Computed values

## As2Nb3P2Ta (space group Cm), +2.25% isotropic strain within the (001) plane
r²SCAN results
E(ε) − E(0): 15.18 meV/atom
average of the two in-plane principal stresses (tension taken as positive): 6.514 GPa

## Sr2Au2PAs (space group P-6m2), -1.2% uniaxial strain along [11-20]
GAM results
E(ε) − E(0): 1.241 meV/atom
stress along the uniaxial loading direction (positive for tension): -1.177 GPa